Crystal & Case & Theory & Remark & Result \\
\hline
Te on Si's site near the interface of pseudomorphic Si0.75Ge0.25 on Si(001) & 2.0 Å into the Si from interface 1, at a site bonded to 4 Si & TASK & one site in one model; shallow levels aren't counted & equilibrium charge state with E$_F$ = E$_{VBM}$ of Si$_{0.75}$Ge$_{0.25}$ 2 e; stable charge state for the Fermi level at the Si$_{0.75}$Ge$_{0.25}$ conduction band minimum 0.00 e \\
CH$_2$N* dissociation to CH$_2$* + N* on the RuAl(110) surface exposing both Al and Ru & - & RPBE//rev-vdW-DF2 & - & activation energy from the adsorbed reactant 1.69 eV \\